First-principles data

| Compound | Case | Functional | Remark | ΔE_B(Zr 3d5/2) relative to the substrate line [eV] |
|---|---|---|---|---|
| hydroxylated monoclinic ZrO2(-111), with 4.5 bridging OH per nm² | surface Zr atom (bonded to 6 O, and to N of the adsorbate; 1.5 Å below the adsorbate-free surface's top heavy atom) beside the adsorbed product of the step O-Zr(C5H5)(NMe2)2* + H2O → O-Zr(C5H5)(NMe2)(OH)* + HNMe2 (earlier: ZrCp(NMe2)3 binds at O-H and loses NMe2 as HNMe2), coverage 0.75 per nm² | PBEsol ΔSCF on r²SCAN+rVV10 geometries | its lab check passed, but had no case like this; the product may have lower forms; less sure for a transition metal in a compound | -0.05 |